Simulation summary

At the WC level, rock-salt zirconium monophosphide (at 2.5 GPa) shows a D(E) averaged from about 0.2 eV below to about 0.2 eV above EF of 0.458 states/eV per atom and a mean Fermi speed of 7.892 10⁵ m/s.
According to DFT (PBEsol), ordered Ta0.4Nb0.6C (space group Immm) (-1.5% uniaxial strain along [100]) has a D(E) averaged from about 0.2 eV below to about 0.2 eV above EF of 0.325 states/eV per atom, an energy difference ΔE with respect to the unstrained lattice of 4.217 meV per atom and a σ_uniaxial (tensile > 0) of -8.031 GPa.
According to DFT (PBE), inverse perovskite InSm3N (+1.5% uniaxial strain along [001]) has a D(E) averaged from about 0.2 eV below to about 0.2 eV above EF of 3.988 states/eV per atom, a near-EF spin polarization of 75.44 %, a maximum site-projected spin moment of 5.421 μB, an energy difference ΔE with respect to the unstrained lattice of 1.225 meV per atom and a σ_uniaxial (tensile > 0) of 1.117 GPa.
At the DFT (PBE) level, TaVMoSi6 (space group P2) (+2.4% biaxial strain in the (001) plane, other dimensions held) shows a D(E) averaged from about 0.2 eV below to about 0.2 eV above EF of 0.449 states/eV per atom, an energy difference ΔE with respect to the unstrained lattice of 22.44 meV per atom and a mean in-plane stress (negative in compression) of 10.34 GPa.